DFT results

Task: estimate the GGA-PBEsol result for a (10-10) film of Be3N2 (about 7 Å thick).
Answer: computed smallest direct gap 2.930 eV

Task: estimate the r²SCAN result for Sn substituting for W in D019 WIr3 (P63/mmc) (1 in 6).
Answer: lattice constant a 5.523 Å, lattice constant c 4.419 Å, mean distance from the doped site to its 12 nearest neighbours 2.791 Å and change in volume per atom 1.068 %

Task: estimate the r2SCAN+SOC result for the point defect Ru_Ir in Ir2 Mg1 Mo1 (P4/mmm) (1-in-16 replacement) (remark: doubtful: it includes the strain energy of another functional's geometry).
Answer: substitution energy 0.80 eV

Q: What does GGA-PBEsol give for ordered CoAl0.5Ga1.5 (Pn-3m)?
A: The formation energy is -0.22 eV per atom.